When Ni1 S8 W4 (P6<sub>3</sub>mc) (elements: metals) is calculated with DFT (r2SCAN), the E<sub>form</sub> of the lowest-energy stoichiometric antisite pair is 6.07 eV. When Ir1 Mn1 Te1 (F-43m) (elements: metals) is calculated with DFT (r2SCAN), the E<sub>form</sub> of the lowest-energy stoichiometric antisite pair is 1.45 eV. We ran DFT (r2SCAN) on SmMgSn (I4/mmm) (elements: metals) and found that its E<sub>form</sub> of the lowest-energy stoichiometric antisite pair is 2.02 eV. When kesterite Cu<sub>2</sub>BeSnS<sub>4</sub> (elements: metals) is calculated with hybrid DFT (HSE06), the E<sub>form</sub> of the lowest-energy stoichiometric antisite pair is 0.57 eV. We ran DFT (r2SCAN) on BaCu2SnS4 (P3121) (elements: metals) (remark: another defect is cheaper) and found that its E<sub>form</sub> of the lowest-energy stoichiometric antisite pair is 1.83 eV. When Sc5 Si4 (Pnma) (elements: metals) is calculated with DFT (r2SCAN) (remark: another defect is cheaper), the E<sub>form</sub> of the lowest-energy stoichiometric antisite pair is 3.83 eV. When C1 Fe2 Ga2 Th1 (P4/mmm) (elements: metals) is calculated with DFT (r2SCAN), the E<sub>form</sub> of the lowest-energy stoichiometric antisite pair is 2.18 eV. When Li1 P3 Sn1 Th1 (P-3m1) (elements: metals) is calculated with r2SCAN+rVV10, the E<sub>form</sub> of the lowest-energy stoichiometric antisite pair is 2.13 eV. When Ag3 B1 Fe2 (P-3m1) (elements: metals) is calculated with DFT (r2SCAN), the E<sub>form</sub> of the lowest-energy stoichiometric antisite pair is 1.78 eV. When Al4 Ba1 (I4/mmm) (elements: metals) is calculated with DFT-PBEsol, the E<sub>form</sub> of the lowest-energy stoichiometric antisite pair is 3.30 eV. We ran DFT (r2SCAN) on Hf2 N2 Po1 (P-4m2) (remark: another defect is cheaper) and found that its E<sub>form</sub> of the lowest-energy stoichiometric antisite pair is 8.67 eV. When Cr2 Ni5 O8 (Immm) (elements: metals) is calculated with r2SCAN+U, the E<sub>form</sub> of the lowest-energy stoichiometric antisite pair is -0.11 eV. When CsCu2VSe4 (Ama2) (elements: metals) is calculated with DFT (r2SCAN), the E<sub>form</sub> of the lowest-energy stoichiometric antisite pair is 2.23 eV. We ran DFT (r2SCAN) on L21 Co<sub>2</sub>HfSi (elements: metals) and found that its E<sub>form</sub> of the lowest-energy stoichiometric antisite pair is 2.77 eV. When Co1 Ge1 N1 Th1 (P4/nmm) (elements: metals) is calculated with DFT (r2SCAN) (remark: another defect is cheaper), the E<sub>form</sub> of the lowest-energy stoichiometric antisite pair is 2.56 eV. When C14 MoBe<sub>2</sub> (P6<sub>3</sub>/mmc) (elements: metals) is calculated with DFT (r2SCAN), the E<sub>form</sub> of the lowest-energy stoichiometric antisite pair is 3.97 eV. When YNiGa2 (Cmcm) (elements: metals) is calculated with DFT (r2SCAN), the E<sub>form</sub> of the lowest-energy stoichiometric antisite pair is 1.19 eV. We ran r2SCAN+rVV10 on Cs1 P3 Th2 (P-3m1) (elements: metals) and found that its E<sub>form</sub> of the lowest-energy stoichiometric antisite pair is 4.69 eV. We ran hybrid DFT (HSE06) on O5 Sc2 Ti1 (P2<sub>1</sub>/c) (elements: metals) and found that its E<sub>form</sub> of the lowest-energy stoichiometric antisite pair is 0.26 eV. When Ge1 Sc6 Te5 (C2/m) is calculated with DFT (r2SCAN), the E<sub>form</sub> of the lowest-energy stoichiometric antisite pair is 0.48 eV. We ran DFT (r2SCAN) on La2 O1 Sn1 (Cmcm) (elements: metals) and found that its E<sub>form</sub> of the lowest-energy stoichiometric antisite pair is 5.79 eV. We ran r2SCAN+rVV10 on As3 Ba2 Pa1 (C2/m) (elements: metals) and found that its E<sub>form</sub> of the lowest-energy stoichiometric antisite pair is 0.65 eV. When full-Heusler Ru<sub>2</sub>MnSi (elements: metals) is calculated with DFT (r2SCAN), the E<sub>form</sub> of the lowest-energy stoichiometric antisite pair is 1.00 eV. When Co2 Cu1 Ni2 (I4/mmm) (elements: metals) is calculated with DFT (r2SCAN), the E<sub>form</sub> of the lowest-energy stoichiometric antisite pair is 0.23 eV.